We ran r²SCAN on YRuB2 (Pnma, #62) and found that its Y 4d partial density of states at the Fermi level per eV per Y atom is 0.43, its Ru 4d partial density of states at the Fermi level per eV per Ru atom is 1.30 and its B 2p partial density of states at the Fermi level per eV per B atom is 0.32. We ran r²SCAN on La5In (Cmmm, #65) and found that its La 5d partial density of states at the Fermi level per eV per La atom is 1.02, its La 4f partial density of states at the Fermi level per eV per La atom is 0.12, its In 5s partial density of states at the Fermi level per eV per In atom is 0.022 and its In 5p partial density of states at the Fermi level per eV per In atom is 0.39. When Y4NiPd (C2/c) is calculated with r²SCAN, the Y 4d partial density of states at the Fermi level per eV per Y atom is 1.18, the Ni 3d partial density of states at the Fermi level per eV per Ni atom is 0.29 and the Pd 4d partial density of states at the Fermi level per eV per Pd atom is 0.18. We ran r²SCAN on Ir7Zn (Fm-3m, #225) and found that its Ir 5d partial density of states at the Fermi level per eV per Ir atom is 0.80 and its Zn 3d partial density of states at the Fermi level per eV per Zn atom is 0.018. When ZrCrP (I4/mmm, #139) is calculated with r²SCAN, the Zr 4d partial density of states at the Fermi level per eV per Zr atom is 0.91, the Cr 3d partial density of states at the Fermi level per eV per Cr atom is 0.69 and the P 3p partial density of states at the Fermi level per eV per P atom is 0.082. When CaC2-type lutetium dicarbide (I4/mmm, #139) is calculated with r²SCAN, the Lu 5d partial density of states at the Fermi level per eV per Lu atom is 0.33, the Lu 4f partial density of states at the Fermi level per eV per Lu atom is 0.005 and the C 2p partial density of states at the Fermi level per eV per C atom is 0.15. We ran r²SCAN on Ta2Au (Fmmm, #69) and found that its Ta 5d partial density of states at the Fermi level per eV per Ta atom is 0.61 and its Au 5d partial density of states at the Fermi level per eV per Au atom is 0.11. We ran r²SCAN on La5Mg (P-62m, #189) and found that its La 5d partial density of states at the Fermi level per eV per La atom is 1.34 and its La 4f partial density of states at the Fermi level per eV per La atom is 0.14. We ran r²SCAN on BaGa3Sn (I4mm, #107) and found that its Ba 5d partial density of states at the Fermi level per eV per Ba atom is 0.16, its Ga 4s partial density of states at the Fermi level per eV per Ga atom is 0.069, its Ga 4p partial density of states at the Fermi level per eV per Ga atom is 0.19, its Sn 5s partial density of states at the Fermi level per eV per Sn atom is 0.020 and its Sn 5p partial density of states at the Fermi level per eV per Sn atom is 0.14. When BaIrAl3 (Pm-3m, #221) is calculated with r²SCAN, the Ba 5d partial density of states at the Fermi level per eV per Ba atom is 0.30, the Ir 5d partial density of states at the Fermi level per eV per Ir atom is 0.20 and the Al 3p partial density of states at the Fermi level per eV per Al atom is 0.10. We ran r²SCAN on La3YMg (C2/m, #12) and found that its La 5d partial density of states at the Fermi level per eV per La atom is 0.85, its La 4f partial density of states at the Fermi level per eV per La atom is 0.097 and its Y 4d partial density of states at the Fermi level per eV per Y atom is 0.81. When La5Au2Sb (I4/mcm) is calculated with r²SCAN, the La 5d partial density of states at the Fermi level per eV per La atom is 1.09, the La 4f partial density of states at the Fermi level per eV per La atom is 0.12, the Au 5d partial density of states at the Fermi level per eV per Au atom is 0.089, the Sb 5s partial density of states at the Fermi level per eV per Sb atom is 0.028 and the Sb 5p partial density of states at the Fermi level per eV per Sb atom is 0.16.